Computed values

Compound & Space group & Functional & Calculated energy difference ΔE$_g$ between the smallest direct and fundamental band gaps using the optimally tuned (OT) hybrid [eV] \\
\hline
NH$_4$NaLi$_2$Lu$_3$Be$_2$F$_{17}$ & #146 & an optimally tuned hybrid (PBE-based, with a spin-orbit correction) & 0.00 \\